Calculated properties

Q: What does r2SCAN+rVV10 give for glassy (TiO2)0.556(Al2O3)0.111(TeO2)0.333 (remark: a learned potential made the glass)?
A: The harmonic heat capacity (100 K) is 0.210 J/(g K), the harmonic heat capacity (150 K) is 0.324 J/(g K), the harmonic heat capacity (200 K) is 0.414 J/(g K), the harmonic heat capacity (250 K) is 0.484 J/(g K), the harmonic heat capacity (300 K) is 0.536 J/(g K) and the harmonic heat capacity (400 K) is 0.605 J/(g K).